DFT results

Ge2N2O in #9 by PBE -> average first-shell bond length around the Ge site 1.999 Å
GeSnSSe in Amm2, at 6 GPa by r2SCAN (remark: doubtful) -> average first-shell bond length around the Ge site 2.323 Å